crystal & case & theory & remark & result \\
\hline
α-cristobalite SiO$_2$(101) with a surface fluorine density of 4.9 nm⁻² & etch step (*O)2SiF2 + FNO(g) → (*O)SiF3 + *ONO (FNO breaking the Si-O back bond; once the site has reacted with 1 HF), 1.63 nm² supercell & transition-state theory on HSE06-D3(BJ)//r2SCAN+rVV10 & r2SCAN+rVV10 missed its lab check on barriers; a lower path may exist & log₁₀ of the barrier-crossing rate (s⁻¹ per free site) from the gas phase at 25 °C and 1 Torr -10.1; log₁₀ of the barrier-crossing rate (s⁻¹ per free site) from the gas phase at 250 °C and 1 Torr -5.5; log₁₀ of the barrier-crossing rate (s⁻¹ per free site) from the gas phase at 600 °C and 1 Torr -2.9; log10 of the forward rate constant (s⁻¹) at 25 °C, starting from the adsorbed reactant -1.3 \\
hydrogen-covered silicon (110) surface & reaction Ge2H6(g) + H* → GeH3* + GeH4(g) (exchange with a surface group; the molecule's Ge atom gives one of its own H atoms to the leaving group, and takes the surface's) at a surface Si atom, surface cell area 1.25 nm² & transition-state theory on ωB97M-V//r2SCAN+rVV10 & not checked against measurements; a lower path may exist & log10 r (r in s⁻¹ per free site), from the gas phase at 1 Torr and 400 °C -7.1; log10 r (r in s⁻¹ per free site), from the gas phase at 1 Torr and 600 °C -4.6; log10 r (r in s⁻¹ per free site), from the gas phase at 1 Torr and 800 °C -3.1; log10 r (r in s⁻¹ per free site), from the gas phase at 1 Torr and 1000 °C -1.9; base-10 logarithm of the rate constant (s⁻¹) at 400 °C, with the adsorbed state as the initial state 1.2; base-10 logarithm of the rate constant (s⁻¹) at 600 °C, with the adsorbed state as the initial state 4.0 \\
4H-SiC (000$\bar{1}$) surface with the remaining sites H-covered & reaction SiH3CH3(g) → SiH2CH3* + H* (dissociative adsorption) at two neighbouring top atoms (bare C and bare C), surface cell area 0.98 nm² & transition-state theory on RPBE//r2SCAN+rVV10 & r2SCAN+rVV10 missed its lab check on barriers; a spin crossing wasn't calculated; its electronic state is in doubt & log10 r (r in s⁻¹ per free site), from the gas phase at 1 Torr and 1100 °C 0.7; log10 r (r in s⁻¹ per free site), from the gas phase at 1 Torr and 1350 °C 1.1; log10 r (r in s⁻¹ per free site), from the gas phase at 1 Torr and 1600 °C 1.4 \\
Si$_{0.5}$Ge$_{0.5}$(100) surface with OH on the Si atom and H on the Ge atom of every dimer, on alternating sides of the dimer row & etch step (*Ge)(*GeH)(*Si)Si(OH) + HF(g) → (*Ge)(*GeH)(*Si)SiF + H2O(g) (HF replacing OH), scission of the 1.66 Å bond at the Si center initially coordinated by one O (1.66 Å), one Si (2.36 Å) and two Ge (2.40, 2.47 Å), 1.22 nm² cell & transition-state theory on rev-vdW-DF2//r2SCAN+rVV10 & r2SCAN+rVV10 missed its lab check on barriers; one random arrangement of the alloy & log₁₀ of the barrier-crossing rate (s⁻¹ per free site) from the gas phase at 250 °C and 1 Torr -1.6; log₁₀ of the barrier-crossing rate (s⁻¹ per free site) from the gas phase at 600 °C and 1 Torr 0.0; log10 of the forward rate constant (s⁻¹) at 25 °C, starting from the adsorbed reactant -4.9; log10 of the forward rate constant (s⁻¹) at 250 °C, starting from the adsorbed reactant 2.4; log10 of the forward rate constant (s⁻¹) at 600 °C, starting from the adsorbed reactant 6.3 \\
bare Ge(001)-(2×1) surface, biaxial strain −1.5% & reaction Si2H6(g) → Si2H5* + H* (dissociative adsorption) at the two atoms of one dimer (bare Ge and bare Ge), surface cell area 2.48 nm² & transition-state theory on HSE06-D3(BJ)//r2SCAN+rVV10 & r2SCAN+rVV10 missed its lab check on barriers & log10 r (r in s⁻¹ per free site), from the gas phase at 1 Torr and 300 °C 2.2; log10 r (r in s⁻¹ per free site), from the gas phase at 1 Torr and 400 °C 2.1; log10 r (r in s⁻¹ per free site), from the gas phase at 1 Torr and 500 °C 2.1; base-10 logarithm of the rate constant (s⁻¹) at 300 °C, with the adsorbed state as the initial state 6.9; base-10 logarithm of the rate constant (s⁻¹) at 400 °C, with the adsorbed state as the initial state 7.7; base-10 logarithm of the rate constant (s⁻¹) at 500 °C, with the adsorbed state as the initial state 8.3 \\
β-Si$_3$N$_4$(0001) substrate with reactive-site densities of 6.0 NH$_2$/nm² and 6.0 NH/nm² & reaction N-Hf(NEtMe)3* + NH3 → N-Hf(NH2)(NEtMe)2* + HNEtMe (co-reactant's ligand exchange; following N-H* + Hf(NEtMe)4 → N-Hf(NEtMe)3* + HNEtMe; the grafted Hf is bonded to one NH and one NH2 of the surface), surface cell area 1.50 nm² & transition-state theory on rev-vdW-DF2//r2SCAN+rVV10 & r2SCAN+rVV10 missed its lab check on barriers & log10 r (r in s⁻¹ per free site), from the gas phase at 1 Torr and 100 °C -1.1; log10 r (r in s⁻¹ per free site), from the gas phase at 1 Torr and 200 °C -0.4; log10 r (r in s⁻¹ per free site), from the gas phase at 1 Torr and 300 °C 0.1; log10 r (r in s⁻¹ per free site), from the gas phase at 1 Torr and 400 °C 0.5; base-10 logarithm of the rate constant (s⁻¹) at 100 °C, with the adsorbed state as the initial state 2.0; base-10 logarithm of the rate constant (s⁻¹) at 200 °C, with the adsorbed state as the initial state 4.3 \\